## MgCl2(10-14), reaction Mg* + 2 Cl* + SMe2(g) → Mg vacancy + MgCl2(SMe2)(g) at a top Mg atom (originally bonded to 5 Cl), 1.56 nm² cell
rev-vdW-DF2//r²SCAN+rVV10 results
remark: not checked against measurements
overall reaction energy per atom removed: 2.14 eV

## [Cr(C4H3O6)(H2O)3] dissolved in water, octahedral, quartet, ligand bound by 1 alcohol O and 2 carboxyl O, protonated at alcohol O; ligand, in any protonation state: L-tartrate
ωB97M-V/SMD//B3LYP-D4 with no outer waters results
HOMO energy: -9.313 eV
E_LUMO (possibly a diffuse state): 0.547 eV
implicit solvation energy: -276.3 kJ mol⁻¹
electric dipole moment: 23.29 D

## α-cristobalite SiO2(101) surface with 4.9 single silanol groups/nm², reaction O-H* + ScCp3 → O-Sc(C5H5)2* + CpH (first ligand exchange), A_cell = 1.63 nm²
HSE06-D3(BJ)//r²SCAN+rVV10 with a ωB97M-V cluster correction results
remark: not checked against measurements; a ligand has slipped in that state
E(pre-reaction complex) − E(surface) − E(gas-phase reactant): -1.28 eV

## a free-standing (-111) film of 6 cation layers cut from monoclinic (P21/c) HfO2, with 2 H2O taken up on each face, doped with 2 La for Hf and 1 O vacancy per 44 Å² cell, dopants in the middle layers
LDA on r²SCAN+rVV10 geometries results
remark: not checked against measurements; sensitive to the arrangement of H
magnitude of the doping-induced change in the vacuum-level step: 0.29 eV

## CH2CH2OH adsorbate on Mo(110) precovered with acetylacetonate (acac) at an areal density of 2.3 nm⁻², 1.75 nm² cell, acac: acetylacetonate
optB88-vdW//rev-vdW-DF2 results
remark: the same calculation in rev-vdW-DF2 missed its lab check on clean surfaces; the layer has a lower arrangement that the search missed; the clean surface was searched harder than the layer; the clean surface's cell may differ in width
adsorption energy difference from the bare surface (positive if weaker): 0.39 eV

## InMe3 adsorbed on GaN(0001), with three Cl for every four top Ga atoms, molecular adsorption, coverage 0.95 nm⁻²
rev-vdW-DF2//r²SCAN+rVV10 results
remark: not checked against measurements; partly dissociated, with a bond stretched by over 18%; the slab has an unscreened polarization field; a bond of the surface opens
energy of adsorption, negative when adsorption is favorable: -0.88 eV

## Mn at the Ir Σ3 (111)[1-10] symmetric tilt GB (fcc), substitutional for Ir in the GB plane, 0.77 nm² per solute
DFT (r2SCAN) results
remark: this method missed its lab check
energy change on moving the solute from a substitutional site in bulk Ir to the segregation site: -0.14 eV

## β-Si3N4(0001) with 6.0 NH2 and 6.0 NH per nm², etch step (*N)2(*NH)Si(CH3) + HF(g) + H2O(g) → (*N)2SiF(CH3)···*NH2 + H2O(g) (HF adding across the Si-N back bond (to *NH), with H2O as the proton's relay), 1.50 nm² cell
HSE06-D3(BJ)//r²SCAN+rVV10 results
remark: r2SCAN+rVV10 missed its lab check on barriers; a proton is already shared or passed in the adsorbed state
energy barrier from the adsorbed reactants to the transition state: 1.41 eV

## rutile SnO2 [P42/mnm], Al on Sn's site next to Ga on Sn's site, charge -1, spin 1/2, about Cs symmetry, nucleus: Sn with 6 O at 2.05 to 2.09 Å, 4.79 Å from the atom with the most spin, mean of 2 alike
r²SCAN on HSE06 geometries results
N↑ − N↓ in the atom's Voronoi cell: 0.000 electrons

## a-Ga-Zn-O (cation ratio Ga:Zn = 2:1), O vacancy (charge +1; the missing O was bonded to 2 Ga and 1 Zn; nearest metals Ga at 1.6 Å, Zn at 1.8 Å, Ga at 3.1 Å, Zn at 3.3 Å and Ga at 3.5 Å)
DFT (r2SCAN) results
remark: not checked against measurements; a learned potential made the glass; this form is never the stable one in HSE06
square root of the second central moment of the full EPR spectrum due to In, Ga and H hyperfine interactions: 90.1 mT
overall ESR hyperfine broadening from In, Ga and H nuclei (standard deviation σ, single dominant nucleus excluded): 4.7 mT
normalized participation ratio of the spin density (~170-atom cell): 0.034

## amorphous In-Zn oxide (In:Zn = 1:2), O atom (bonded to 2 In and 2 Zn; 3.06 Å from the defect) at an O vacancy (charge 0; the missing O was bonded to 1 In and 2 Zn; nearest metals Zn at 1.6 Å, Zn at 1.6 Å, In at 1.9 Å, Zn at 3.3 Å and Zn at 3.4 Å)
DFT (r2SCAN) results
remark: not checked against measurements; a learned potential made the glass; with the core hole its sign may differ
ΔEB(O 1s, initial state) with respect to the pristine-film O average: 0.23 eV
initial-state O 1s core-level binding energy shift relative to the same atom in the defect-free structure: 0.08 eV

## second transition state in the aqueous cleavage of the Si-Ge bond of SiH2(OH)-GeH3 (a cluster model of SiGe) by F⁻ with NH4⁺, 3 further explicit waters, etchant at 1 mol/L, its parts already together, associative path; at this point: Si-Ge breaks
ωB97M-V/SMD//B3LYP-D4 results
Si-Ge Wiberg bond order (bond to the leaving group): 0.22
intrinsic atomic orbital partial charge on the central silicon atom: 1.37 e
IAO charge on the leaving Ge: -0.34 e

## pristine α-Al2O3(0001), etch step SF6(g) → 3 F (each on 1 Al) + SF3 (near the surface, with no covalent bond to it), where the SF3 is held as a cation (SF6 breaking its S-F bond), 1.37 nm² slab cell
r²SCAN+rVV10 results
remark: the saddle may be that of another motion
QTAIM charge of the reacting O atom in the transition state: -1.69 e
QTAIM charge of the reacting Al atom in the transition state: 2.60 e
QTAIM charge of the reacting S atom in the transition state: 3.32 e
QTAIM charge of the reacting F atom in the transition state: -0.83 e

## polar orthorhombic HfO2 (space group 29) with cation-site Er at 6.25% and compensating O vacancies on 1.56% of the O sublattice, (001) film, -2% biaxial strain, Hf30Er2O63 SQS cell, homogeneous polarization switching with polar and spacer layers interchanged
DFT (LDA) results
remark: the same calculation in r2SCAN+rVV10 missed its lab check; real films switch at far lower fields
intrinsic coercive field from the maximum slope of the switching path, forward: 13.5 MV/cm
Ec (intrinsic, max. path slope, backward): 10.8 MV/cm

## CdTe, chlorine at an interstitial site (Cl_i)
r²SCAN+rVV10 with HSE06 band edges results
remark: a lower state may be missing
highest stable charge state: 1 e
lowest value of q among the stable charge states: -1 e

## hexagonal MoTe2, molybdenum-site copper (Cu_Mo), atoms exchanged with reservoirs of the pure elements
rev-vdW-DF2 with HSE06 band edges results
remark: not checked against measurements
defect formation energy E^f for a mid-gap Fermi level: 3.23 eV
equilibrium charge state for a mid-gap Fermi level: 0.00 e

## wurtzite AlN [P63mc], C on N's site next to Si on Al's site, charge 0, Cs symmetry
PBEsol at r²SCAN's lattice results
silicon–carbon bond distance in the defect center: 1.784 Å

## rutile GeO2 [No. 136], nitrogen–nitrogen complex (N_O–N_O), charge 0, spin 1, about C2h symmetry, nucleus: O with 3 Ge at 1.88 to 1.91 Å, 2.68 Å from the atom with the most spin, mean of 4 alike
hybrid DFT (HSE06) results
principal component of A(¹⁷O) with the smallest absolute value: -1.19 MHz
¹⁷O A-tensor eigenvalue of intermediate magnitude: -2.59 MHz
¹⁷O HFC principal value Aii (greatest in magnitude): -9.02 MHz
core contribution to the ¹⁷O Fermi contact term: 2.11 MHz

## monolayer SnTe in the SnS structure, at +2% strain along the zigzag axis with the other axis held, in a form that is relaxed from a start with the two planes slid opposite ways, and the metals close together between the chalcogens, on the polar form's lattice
r²SCAN+rVV10 results
remark: not checked against measurements
energy relative to the polar phase: 197.64 meV per 4-atom cell

## reaction HfI4(g) + 7/3 SiH3CH3(g) → HfSi(s) + 4/3 SiI3CH3(g) + 3 H2(g) + CH4(g)
rev-vdW-DF2 results
remark: this method missed its lab check, putting depositions too far uphill
reaction energy (electronic): -0.04 eV
thermodynamic driving force as ΔG of reaction at 200 °C, each gas at 1 bar: -0.87 eV
thermodynamic driving force as ΔG of reaction at 300 °C, each gas at 1 bar: -1.03 eV
thermodynamic driving force as ΔG of reaction at 400 °C, each gas at 1 bar: -1.20 eV

## the gas-phase silylation Hf(N(CH3)2)4 + Si2H6 → Hf(N(CH3)2)3(SiH3) + SiH3N(CH3)2
PBE0-D3(BJ)//ωB97X-D3(BJ) results
remark: not checked against measurements
enthalpy of the singlet transition state relative to the separated reactants at 298 K: 40.4 kJ mol⁻¹

## diamond (C), boron–germanium complex (B_C–Ge_C), minimum-energy configuration at every charge state
DD-r²SCAN results
lowest eigenvalue of the elastic dipole tensor in charge state 0 (positive for lattice expansion): 27.7 eV
median of the three elastic dipole tensor eigenvalues for the defect with charge 0 (positive when the crystal tends to expand): 39.7 eV
largest eigenvalue of the defect force-dipole tensor at charge 0 (positive when the defect expands the lattice): 39.7 eV

## N segregated to the Σ3(110) twist grain boundary of bcc W, one segregated atom for every 0.85 nm² of boundary
RPBE results
remark: only its sign in r2SCAN was checked against measurements
Δ(2γ_int) per solute atom in the Rice-Wang model, solute at its most stable site on either fracture surface (negative = embrittling): -1.79 eV

## GaAs [No. 216], silicon replacing arsenic at the gallium core of the Lomer edge dislocation, Burgers vector 1/2⟨110⟩, line along ⟨110⟩, glide plane (001), core structure: 5/7 ring, one defect per 16.0 Å of line
HSE06 on r²SCAN geometries results
remark: the same calculation in r2SCAN missed its lab check in Si; may be much too strong, as the cell's other dislocations add to the shear; includes the potential of a charged line, which depends on the cell; the crystal between the cell's cores is strongly sheared
segregation energy to the dislocation for charge state -1, sign chosen so that positive means attraction: 0.14 eV